tetragonal Ti3Pt12Cu (space group P4/mmm, No. 123) | PBEsol+DMFT | theoretical bandgap energy: 0.00 eV
orthorhombic Ba2WO5 (space group Pnma, No. 62), +0.75% shear strain between [001] and [100] | r²SCAN | harmonic average of the effective mass of holes over crystal directions: 5.355 m₀ | strain energy per atom: 0.140 meV per atom | shear stress component: 0.376 GPa
orthorhombic PbO2 (space group Pnma, No. 62), +1.5% biaxial strain in the (010) plane | PBEsol | theoretical bandgap energy: 0.00 eV; vs experiment: unstrained PbO2 (β, P42/mnm): optical gap 1.7 eV
BaZn2Si (space group R3m) | HSE06 | elastic stiffness c13: 19.27 GPa | elastic stiffness c33: 66.28 GPa | elastic stiffness c44: 30.46 GPa | VRH Poisson's ratio: 0.222 | longitudinal sound velocity vl (polycrystalline): 3.933 km/s | transverse sound velocity vt of the polycrystalline aggregate: 2.350 km/s
tetragonal Nb7Cu (space group I4/mmm, No. 139) | GFN1-xTB (tight binding) | Voigt–Reuss–Hill shear modulus: 34.00 GPa | Hill Young's modulus EH: 91.37 GPa | elastic stiffness c11: 154.2 GPa | elastic stiffness c12: 54.51 GPa | elastic stiffness c13: 83.65 GPa | elastic stiffness c33: 124.0 GPa
triclinic Al3InP4S12Se4 (space group P1, No. 1) | HSE06 (remark: doubtful: it includes the strain energy of another functional's geometry) | heat of formation: -0.55 eV atom⁻¹
CuBSSe (space group Cc), +1.6% biaxial strain in the (100) plane, other dimensions held | PBEsol | CBM effective mass: 0.43 m₀
monoclinic Ga2S3 (space group Cm, No. 8), +1.6% uniaxial strain along [001] | rVV10 | CBM effective mass: 0.29 m₀
monoclinic RhAu5 (space group C2/m, No. 12) | PET-OMat-S (machine-learned potential) | heat of formation: 0.06 eV atom⁻¹
Sn3S4Se2, two-dimensional structure, +3% biaxial strain in its plane | LDA | EA: 5.67 eV
monoclinic In5GaAs2Sb4 (space group Pm, No. 6) | OFR2 | theoretical bandgap energy: 0.00 eV
YBr3 (space group R-3) | LDA | harmonic average of the effective mass of holes over crystal directions: 0.791 m₀ | Voigt–Reuss–Hill shear modulus: 7.23 GPa | Hill Young's modulus EH: 18.59 GPa | elastic stiffness c11: 28.31 GPa | elastic stiffness c12: 14.25 GPa
V3AlN2 (space group P63/mmc) | LDA | density of states within about 0.4 eV of the Fermi energy: 0.866 states/eV per atom
cinnabar-type HgO | HSE06+D3 | CBM effective mass: 1.20 m₀
FePt3Ni2 (space group P-1), C2/m order | r²SCAN | a: 2.696 angstrom | unit-cell parameter b: 5.318 angstrom | c lattice constant: 5.958 angstrom | crystal density: 15.58 g/cm^3 | mean NN distance: 2.582 angstrom
double perovskite Cs2KBiBr6 | r2SCAN0 | theoretical Eg (direct): 5.240 eV
RbMgAs (space group P4/nmm), on the lattice of RbMgSb | r²SCAN | elastic stiffness c11: 38.33 GPa | elastic stiffness c12: -0.28 GPa | elastic stiffness c13: 0.55 GPa | elastic stiffness c33: -3.03 GPa | elastic stiffness c44: 9.52 GPa
Fe3Al (space group Fm-3m), -1.2% uniaxial strain along [111] | PET-OMat-S (machine-learned potential) | strain energy per atom: 1.557 meV per atom | uniaxial stress (tension positive): -3.625 GPa
cubic Ag7Ge (space group Fm-3m, No. 225), on the lattice of Pd7Ge | N12-SX | theoretical bandgap energy: 0.00 eV
monoclinic Co2PtFe8 (space group C2/m, No. 12) | PBEsol | net spin moment: 2.26 μ_B/atom
monoclinic BaTi2O5 (space group C2/m, No. 12), +3.38% shear strain between [100] and [010] | r²SCAN | mean NN distance: 1.954 angstrom | shortest O nearest-neighbour distance: 1.730 angstrom | longest O–neighbour distance in the first coordination sphere: 2.165 angstrom
Be2Zn5S7 (space group R3m), +3% biaxial strain in the (0001) plane, other dimensions held | r²SCAN | CBM effective mass: 0.25 m₀
Hf2NbSe3Te3 (space group P3m1), +2% biaxial strain in the (0001) plane | rev-vdW-DF2 | density of states within about 0.2 eV of the Fermi energy: 0.467 states/eV per atom | average in-plane stress (tensile positive): 2.237 GPa
Sc3Mn2IrSnGe2 (space group Amm2) | rMS-RPBEl | density of states within about 0.2 eV of the Fermi energy: 0.532 states/eV per atom | spin polarization near the Fermi level: -19.19 % | highest spin moment of any atom: 3.235 μB